Simulation summary

r2SCAN predicts that Ta4V2C3 (P3m1, No. 156) (in the Ta4Nb2C3 lattice) has a near-Fermi-level density of states (DOS, window half-width ≈ 0.2 eV) of 0.360 states/eV per atom.